{"formula": "CsFeGaF6(11-20) surface", "sg": "#149", "case": "8.1 Å thick film", "xc": "hybrid DFT (HSE06)", "electron affinity (EA) [eV]": 2.3}